| formula | symmetry | case | functional | remark | result |
|---|---|---|---|---|---|
| InGaZnO4 with an amorphous structure | - | O atom (bonded to 1 In, 1 Ga and 2 Zn; 2.49 Å from the defect) at an O vacancy holding one H (charge -1; as H on metal; the missing O was bonded to 2 In and 2 Zn; nearest metals Zn at 1.6 Å, Zn at 2.2 Å, In at 2.3 Å, In at 2.6 Å and Zn at 3.1 Å) | HSE06 on r2SCAN geometries | such values missed their lab check; a learned potential made the glass; it may ionize in a larger cell; metals trap two of the electrons, and in HSE06 such forms are almost never as stable as charge +1; includes a lasting rearrangement of the glass | quadrupole coupling C_Q of ¹⁷O 1.50 MHz |
| α-quartz SiO2 | P3221 | interstitial B, charge +1, C1 symmetry, local vibrational mode: the 3rd highest of 3, mainly a stretch of O-B, in a phonon gap | r2SCAN | its lab check passed, but had no case like this; the structure may be metastable in r2SCAN; may lie within the host's longitudinal optical band | harmonic wavenumber 910 cm-1; harmonic wavenumber (¹⁰B in place of ¹¹B at the defect's B) 930 cm-1 |